First-principles data

Formula & Symmetry & Case & Theory & Remark & Result \\
\hline
Ta & Im-3m, #229 & vacancy-mediated migration of Co, occupying the Ta lattice site, associated with a missing Ta atom & RPBE on r2SCAN geometries & - & Co magnetic moment at the saddle point 1.14 μ_B \\
α-cristobalite SiO2(101) surface with a single-silanol density of 4.9 nm⁻² & - & reaction O-SiMe2(NMe2)* + N2O → O-SiMe(NMe2)(OMe)* + N2 (oxidant's insertion; following O-H* + SiMe2(NMe2)2 → O-SiMe2(NMe2)* + HNMe2; the grafted Si is bonded to one O of the surface), 1.63 nm² surface cell & transition-state theory on r2SCAN+rVV10 & not checked against measurements & lg(k/s⁻¹), adsorbed state → TS, at 300 °C -10.7; lg(k/s⁻¹), adsorbed state → TS, at 400 °C -7.3 \\
low-density a-InGaZnO4 (ρ = 5.53 g/cm³) & - & O vacancy (charge +1; the missing O was bonded to 3 In and 1 Ga; nearest metals In at 1.8 Å, Ga at 2.0 Å, In at 2.5 Å, In at 2.6 Å and Zn at 3.2 Å) & r2SCAN meta-GGA & not checked against measurements; a learned potential made the glass; this form is never the stable one in HSE06 & standard deviation of the full EPR spectrum due to In, Ga and H hyperfine splittings 189.1 mT; rms width of the whole ESR spectrum from In, Ga and H hyperfine coupling with the dominant nucleus omitted 31.0 mT; participation ratio (PR) of the spin density as a fraction of a roughly 170-atom cell 0.059 \\
bare ruthenium(0001) & - & reaction [C2H3O2]* + RuCpEt(CO)2 → [C2H3O2]Ru(C5H5)Et(CO)* + CO (RuCpEt(CO)2 = dicarbonyl(cyclopentadienyl)(ethyl)ruthenium) at a full inhibitor layer of acetic acid (bound by AcOH → C2H3O2* + ½ H2; 7.6 per nm²), surface cell area 1.57 nm², p = 10 Pa & transition-state theory on r2SCAN+rVV10 & not checked against measurements; a higher saddle may lie on the way; an unconfirmed saddle; with estimated vibrations & Arrhenius activation energy of the reaction from the adsorbed state at 250 °C 2.98 eV; log10(ν / s⁻¹) of the reaction out of the adsorbed state at 250 °C 11.0; log10(k/s⁻¹) from the adsorbed state at 250 °C -17.7; lg(k_rev/s⁻¹), T = 250 °C 6.9; log10 of the reaction probability at 250 °C -32.0 \\
a free-standing (101) film of 8 cation layers cut from polar orthorhombic (Pca21) HfO2 & - & polar axis c, with 2 × (F⁻ added on the positive face and O replaced by F on the negative face) per 36 Å² cell & r2SCAN+rVV10 & not checked against measurements; it may have no barrier to the lower form; only metastable & mean cation–F bond length for 2-coordinate F on the positively polarized surface 2.16 Å; average net atomic charge (Bader) of fluorine with 2 cation neighbors at the polarization's positive face -0.77 e; mean cation–O bond length for 2-coordinate O on the positively polarized surface 1.97 Å; average net atomic charge (Bader) of oxygen with 2 cation neighbors at the polarization's positive face -1.19 e; mean cation–O bond length for 3-coordinate O on the positively polarized surface 2.12 Å; average net atomic charge (Bader) of oxygen with 3 cation neighbors at the polarization's positive face -1.30 e \\
Cr(CO)6 on the Si(100)-(2×1):Cl surface, one Cl on every dimer atom & - & associative (non-dissociative) adsorption at 0.85 nm⁻² & rev-vdW-DF2//r2SCAN+rVV10 & not checked against measurements & electronic adsorption energy ΔE_ads, exothermic negative -0.26 eV \\
near-interface oxygen vacancy in a-HfO2/a-InGaZnO4 & - & 0.1 Å into the amorphous InGaZnO4 from interface 2, total charge +1, reaction: H in the O vacancy → the vacancy + H on a nearby anion & r2SCAN meta-GGA & one path at one site in one model; an end point may not be fully relaxed; not checked against measurements & E_a,fwd 1.28 eV \\
hydroxylated alpha-Al2O3 (1-102) carrying 4.1 × 10¹⁴ terminal and 4.1 × 10¹⁴ bridging OH per cm² & - & band of the Al-O stretch of OH bonded to Al (mixed with the motion of the slab's own bonds; 5 modes per cell), cell area 1.2 nm² & r2SCAN+rVV10 & such values missed their lab check in r2SCAN+rVV10 & lower end of the band's harmonic frequency range 673 cm^-1; harmonic vibrational frequency of the band's highest mode 686 cm^-1 \\
otherwise bare GaAs(110) & - & reaction CH3* + H* → CH4(g) (recombinative desorption) at two top atoms that surface each other across a trough (Ga-CH3 and As-H), 1.35 nm² surface cell & rev-vdW-DF2//r2SCAN+rVV10 & not checked against measurements & reaction energy with products at infinite separation -0.67 eV; reaction energy, final state = products on the surface before desorption -0.81 eV; desorption energy of the gaseous product 0.14 eV \\